Computed values

We ran transition-state theory on HSE06-D3(BJ)//r2SCAN+rVV10 on tetrakis(dimethylamido)hafnium adsorbed on a full inhibitor layer of hexamethyldisilazane (bound by SiMe3(NHSiMe3) + H* → SiC3H9* + SiC3H11N; 2.5 per nm²) on a-HfO2 slab with 6.7 surface OH per nm² (surface cell area 1.19 nm², p = 10 Pa) (remark: not checked against measurements; one patch of a glass that a learned potential made; with estimated vibrations) and found that its common logarithm of the fraction of sites occupied by the intact molecule at equilibrium at 250 °C, disregarding reactions is -7.2.
When thermal ALD of Rh on Rh(111) from Rh(EtCp)(CO)2, then O2, then CH3OH (doses: 10 Pa for 2 s then 100 Pa for 10 s then 100 Pa for 10 s, with 5 s purges) is calculated with a mean-field microkinetic model on rev-vdW-DF2 (worse than guessing on published processes) (remark: this model missed its lab check; the model has no sink for the precursor's carbon, so any that stays limits growth; by-products leave only because the model's crowding weakens their binding; self-limited growth), the net Rh deposition per ALD cycle at 200 °C is 3.3 atoms/nm², the net Rh deposition per ALD cycle at 300 °C is 3.9 atoms/nm² and the net Rh deposition per ALD cycle at 400 °C is 5.1 atoms/nm².
When the gas-phase dissociative ionization e⁻ + AsH2(vinyl) → AsH(vinyl)⁺ + H + 2 e⁻ is calculated with PBE0-D3(BJ)//ωB97X-D3(BJ) (remark: not checked against measurements), the thermodynamic threshold energy at 0 K is 11.01 eV.
We ran transition-state theory on rev-vdW-DF2//r2SCAN+rVV10 on the reaction PH2(tBu) → PH(tBu)* + H* (PH2(tBu) = (tert-butyl)phosphine) on clean Si0.5Ge0.5(100)-p(2×2) with buckled dimers (surface cell area 1.22 nm², p = 10 Pa) (remark: this method missed its lab check on sticking probabilities; a lower path may exist; one random arrangement of the alloy; the product can fall back, so it assumes a further step that takes 1 s) and found that its common logarithm of the net per-site reaction rate in s⁻¹ at 150 °C, competition from other reactions ignored is 1.7, its common logarithm of the net per-site reaction rate in s⁻¹ at 250 °C, competition from other reactions ignored is 1.2, its common logarithm of the net per-site reaction rate in s⁻¹ at 350 °C, competition from other reactions ignored is -0.6 and its common logarithm of the net per-site reaction rate in s⁻¹ at 450 °C, competition from other reactions ignored is -2.4.